First-principles data

optB86b-vdW run on monoclinic DyLuCu2O4 [P2/m] finished: volume = 15 Å³/atom